Compound & Symmetry & Case & Theory & Remark & Result \\
\hline
Cu & Fm-3m & compressive loading in the [111] direction, uniaxial stress state & r²SCAN & - & true compressive stress (at 12% compressive strain) 26.9 GPa \\
Al & Fm-3m & compressive loading in the [111] direction, uniaxial stress state & RPBE & - & true compressive stress (at 0.8% compressive strain) 0.70 GPa; true compressive stress (at 2% compressive strain) 1.80 GPa; true compressive stress (at 4% compressive strain) 3.75 GPa; true compressive stress (at 6% compressive strain) 5.90 GPa; true compressive stress (at 8% compressive strain) 8.22 GPa; true compressive stress (at 10% compressive strain) 10.3 GPa \\
TiN & Fm-3m & compressive loading in the [111] direction, uniaxial stress state & r²SCAN & - & true compressive stress (at 21% compressive strain) 71.4 GPa; true compressive stress (at 22% compressive strain) 69.1 GPa \\
TaLiO$_{3}$ & R3c & LiNbO$_{3}$-type, uniaxial compression along [0001], other stress components relaxed & GGA-PBEsol & - & true compressive stress (at 0.8% compressive strain) 1.78 GPa; true compressive stress (at 2% compressive strain) 4.44 GPa; true compressive stress (at 4% compressive strain) 8.87 GPa; true compressive stress (at 6% compressive strain) 13.3 GPa; true compressive stress (at 8% compressive strain) 17.6 GPa; true compressive stress (at 10% compressive strain) 22.1 GPa \\
CoSi2 & Fm-3m & fluorite-type structure, in compression along [100], other stresses relaxed & GGA-PBEsol & past the first instability in r2SCAN & true compressive stress (at 26% compressive strain) 152.1 GPa; true compressive stress (at 28% compressive strain) 177.8 GPa; true compressive stress (at 30% compressive strain) 206.8 GPa \\
Ru & P6$_{3}$/mmc & compressive loading in the [0001] direction, uniaxial stress state & r²SCAN & - & true compressive stress (at 12% compressive strain) 69.4 GPa; true compressive stress (at 14% compressive strain) 72.6 GPa; true compressive stress (at 16% compressive strain) 70.7 GPa; true compressive stress (at 18% compressive strain) 51.5 GPa \\
WSi$_{2}$ & I4/mmm & C11b, compression ∥ [100], all other σ$_{ij}$ = 0 & GGA-PBEsol & past the first instability in r2SCAN & true compressive stress (at 12% compressive strain) 49.1 GPa; true compressive stress (at 13.6% compressive strain) 52.8 GPa; true compressive stress (at 14% compressive strain) 52.8 GPa; true compressive stress (at 14.2% compressive strain) 52.7 GPa; true compressive stress (at 14.5% compressive strain) 51.1 GPa; true compressive stress (at 15% compressive strain) 19.4 GPa \\
GaAs & F-43m & compressive loading in the [110] direction, uniaxial stress state & r²SCAN & - & true compressive stress (at 0.8% compressive strain) 0.98 GPa; true compressive stress (at 2% compressive strain) 2.56 GPa; true compressive stress (at 4% compressive strain) 5.42 GPa; true compressive stress (at 6% compressive strain) 8.55 GPa; true compressive stress (at 8% compressive strain) 12.0 GPa; true compressive stress (at 10% compressive strain) 15.7 GPa \\